Simulation summary

amorphous ternary oxide containing gallium and zinc in a mole ratio of 1 to 2, O atom (bonded to 3 Ga at 1.86 to 1.91 Å), pristine, quenched model 4
functional: HSE06 on r2SCAN geometries
remark: such values missed their lab check; a learned potential made the glass
quadrupole coupling C_Q of ¹⁷O: 6.21 MHz

amorphous 1:3:6 indium-gallium-zinc oxide, O atom (bonded to 1 In, 1 Ga and 2 Zn at 1.90 to 2.24 Å), pristine, quenched model 8
functional: r²SCAN
remark: such values missed their lab check; a learned potential made the glass; the sign means little, as η is near 1
quadrupole coupling C_Q of ¹⁷O: 4.50 MHz
field-gradient asymmetry η: 0.95

amorphous In-Zn oxide (In:Zn = 5:1), O atom (bonded to 4 In; to 3 In without the defect; 2.74 Å from the defect) at interstitial H (charge -1; as H on metal; nearest metals In at 1.8 Å, Zn at 1.9 Å, In at 2.8 Å, Zn at 2.9 Å and In at 2.9 Å)
functional: HSE06 on r2SCAN geometries
remark: such values missed their lab check; a learned potential made the glass; usually not the lowest form at this charge
quadrupole coupling C_Q of ¹⁷O: 1.30 MHz

amorphous In-Ga oxide (In:Ga = 2:1), O atom (bonded to 2 In and 1 Ga; 3.25 Å from the defect) at an O vacancy (charge 0; the missing O was bonded to 3 In; nearest metals In at 1.6 Å, In at 1.9 Å, In at 2.3 Å, In at 3.3 Å and In at 3.5 Å)
functional: HSE06 on r2SCAN geometries
remark: such values missed their lab check; a learned potential made the glass
quadrupole coupling C_Q of ¹⁷O: 5.19 MHz

amorphous In-Ga-Zn oxide (In:Ga:Zn = 2:1:2), O atom (bonded to 1 In and 3 Zn; 3.07 Å from the defect) at interstitial H (charge -1; as a hydroxyl; nearest metals Zn at 2.6 Å, In at 2.6 Å, In at 2.9 Å, In at 2.9 Å and In at 3.0 Å)
functional: HSE06 on r2SCAN geometries
remark: such values missed their lab check; a learned potential made the glass; it may ionize in a larger cell; metals trap two of the electrons, and in HSE06 such forms are almost never as stable as charge +1
quadrupole coupling C_Q of ¹⁷O: -3.14 MHz

amorphous ternary oxide containing indium and gallium in a mole ratio of 1 to 2, O atom (bonded to 1 In and 2 Ga; 2.56 Å from the defect) at an O vacancy holding one H (charge -1; as H on metal; the missing O was bonded to 1 In and 2 Ga; nearest metals Ga at 1.6 Å, In at 1.7 Å, Ga at 2.1 Å, Ga at 3.2 Å and Ga at 3.8 Å)
functional: LAK on r2SCAN geometries
remark: such values missed their lab check; a learned potential made the glass; metals trap two of the electrons, and in HSE06 such forms are almost never as stable as charge +1
quadrupole coupling C_Q of ¹⁷O: 4.01 MHz

amorphous In-Ga-Zn oxide (In:Ga:Zn = 4:1:1), O atom (bonded to 4 In; 3.42 Å from the defect) at an O vacancy with one H 3.5 Å away (charge -1; as H on metal; the missing O was bonded to 2 In and 1 Ga; the metals nearest to the vacant site are In at 1.7 Å, In at 1.8 Å, In at 2.1 Å, In at 3.0 Å and In at 3.6 Å)
functional: r²SCAN
remark: such values missed their lab check; a learned potential made the glass; it may ionize in a larger cell; metals trap two of the electrons, and in HSE06 such forms are almost never as stable as charge +1; the sign means little, as η is near 1
quadrupole coupling C_Q of ¹⁷O: 2.93 MHz
field-gradient asymmetry η: 0.92

glassy In2O3, O atom (bonded to 4 In; 2.70 Å from the defect) at an O vacancy holding two H (charge 0; as two H on metals; the missing O was bonded to 4 In; nearest metals In at 2.0 Å, In at 2.2 Å, In at 2.3 Å, In at 2.4 Å and In at 3.3 Å)
functional: r²SCAN
remark: such values missed their lab check; a learned potential made the glass
quadrupole coupling C_Q of ¹⁷O: -1.79 MHz
field-gradient asymmetry η: 0.88